formula	symmetry	system	experiment	method	remark	result
LiMgPdSn	F-43m	(110) surface, thickness t = 6.8 Å	-	r²SCAN+rVV10	doubtful: it includes the strain energy of another functional's geometry	surface energy 1.08 J/m2
CaMgN12	F222	-	-	HSE06	-	computed band gap 4.37 eV
VPd	-	film, in (001) orientation,, with a thickness of about 12 Å	-	LDA	-	density of states within about 0.2 eV of the Fermi level 1.250 states/eV per atom
Ga4TeSe3	Pmn21	neutral vacant Ga site (site 3 of 4), 32 atoms per supercell, pure elements as reference	-	PBEsol+D3(BJ)	doubtful: it includes the strain energy of another functional's geometry	defect formation energy 2.32 eV
chalcopyrite AgGaTe2	-	-	band gap 1.32 eV (chalcopyrite, 300 K)	r²SCANh	-	computed widest gap near the Fermi level 1.243 eV; computed gap between filled and empty levels 1.243 eV
Hg4ZnSe2Te3	Imm2	(100) surface, thickness t = 6.6 Å	-	HSE06	-	computed smallest direct gap 1.326 eV
Na2ZrSe3	C2/m	Ca at the Na position (site 1 of 3), site fraction 1/12	-	PBEsol	-	computed widest gap near the Fermi level 1.192 eV; computed gap between filled and empty levels 0.000 eV
ScRuCoP2	I-4m2	-	-	MS0	doubtful: it includes the strain energy of another functional's geometry	energy of formation -0.89 eV/atom
CdCu11As4S12Se4	Cm	-	-	HSE06	-	density of states within about 0.4 eV of the Fermi level 0.152 states/eV per atom
Ca2PtAs2	-	(001) film, about 10 Å thick (on the ordered crystal's own axes), with Bi for the outermost As	-	SG4	-	work function 4.31 eV
CaTlI3	P21/m	sheet, 3 layers	-	HISS+SOC	-	computed smallest direct gap 3.806 eV
Ba5Sn2Bi	I4/mcm	-	-	HSE06	-	density of states within about 0.4 eV of the Fermi level 0.372 states/eV per atom
WMo2O8	P-3m1	2D sheet, 2 monolayers	-	PBEsol+DMFT	-	largest lasting moment of a d shell in the paramagnet 0.120 μB; largest instantaneous moment of a d shell 1.599 μB; mass enhancement of the quasiparticles 1.077
scheelite ScVO4	-	Se at the vanadium position, site fraction 1/8	-	DD-RSH-CAM	-	computed gap between filled and empty levels 3.845 eV; net spin moment of the cell 1 μB; largest spin moment on one atom 0.840 μB
La2GaAl5	Amm2	-	-	LDA	-	density of states within about 0.4 eV of the Fermi level 0.321 states/eV per atom
SnGe5Te6	Pm	neutral vacant Te site (site 3 of 4), 24 atoms per supercell, pure elements as reference	-	WC	doubtful: it includes the strain energy of another functional's geometry	defect formation energy 2.12 eV
Sr2Cu3Se2O2	I4/mmm	neutral Sr vacancy, 36-atom cell, from the pure elements	-	r2SCAN	doubtful: a missing or small moment may come from starting with too little spin, or none	defect formation energy 5.53 eV
YAlN2	Pna21	(010) surface, thickness t = 10.5 Å	-	r²SCAN+D3(BJ)-ATM	-	electron affinity 1.53 eV
MnAlSi	Pnma	(010) surface, thickness t = 4.5 Å	-	PBEsol+SOC	doubtful	surface energy 2.62 J/m2
LaAlWO6	P312	(11-20) surface, thickness t = 7.6 Å	-	r²SCAN+D3(BJ)	-	surface energy 1.52 J/m2
LaFe4Cu3O12	Im-3	neutral vacant Fe site, 40 atoms per supercell, pure elements as reference	-	PBEsol	-	defect formation energy 3.43 eV
BaZnGe	P63/mmc	(11-20) surface, thickness t = 6.6 Å	-	r2SCAN	-	work function 3.25 eV
UPt	Cmcm	(001) surface, thickness t = 6.0 Å	-	HSE06	doubtful: it includes the strain energy of another functional's geometry	surface energy 0.91 J/m2
InGa3AlP5	Cm	(010) surface, thickness t = 7.8 Å	-	HSE06	-	surface energy 0.81 J/m2
CuCo3Ni2S8	R3m	-	-	LDA	-	density of states within about 0.4 eV of the Fermi level 0.534 states/eV per atom
Ca2Nb2SnGe	Cmcm	-	-	LDA	doubtful: it includes the strain energy of another functional's geometry	energy of formation -0.39 eV/atom
CrPd2O6	C2/m	2D sheet, 1-layer	-	HISS	-	largest spin moment on one atom 1.833 μB
Pd20Te7	R-3	N at the Te position (12-fold site), site fraction 1/7	-	r2SCAN	-	density of states within about 0.4 eV of the Fermi level 0.512 states/eV per atom
LaAlO3	Imma	In at the Al position, site fraction 1/12	undoped LaAlO3 (perovskite, R-3c): band gap 5.6 eV	HSE12s	-	computed widest gap near the Fermi level 5.498 eV; computed gap between filled and empty levels 5.498 eV
antifluorite Mg2C	-	Se at the Mg position, site fraction 1/32	-	GW (G0W0@HSE06)	-	computed widest gap near the Fermi level 0.972 eV; computed gap between filled and empty levels 0.972 eV
PtNi6Zn2	C2/m	(100) surface, 11.3 Å film	-	HSE06	-	density of states within about 0.2 eV of the Fermi level 0.242 states/eV per atom; spin polarisation near the Fermi level -10.62 %; largest spin moment on one atom 0.978 μB
Zr2VTe6	-	neutral vacant Te site (next to 2 V and 1 Zr) in a sheet, 27 atoms per supercell, pure elements as reference	-	r2SCAN	-	defect formation energy 1.12 eV